First-principles data

NaLi2Sb (Fm-3m) by PBEsol => lattice constant a 6.774 Å, density 3.389 g/cm³, mean distance to the nearest neighbour 2.933 Å